Calculated properties

At the r2SCAN+rVV10 level, Zr$_2$OSe$_3$ in P$\bar{3}$m1 shows a net magnetic moment μ of 0.0 μ_B/atom.